Simulation summary

* ZnInGaO4 (R3m), B on Zn's site, ordered model, charge +1, no free-carrier scattering, 1e20 defects/cm³, averaged over directions: r2SCAN + T-matrix and Boltzmann transport (remark: this method missed its lab check on dopants that give free carriers; the defect's scattering is probably a little low; the real, disordered material conducts heat much less well; probably a little high, from the phonon mesh) extra thermal resistivity at room temperature 11 m K/kW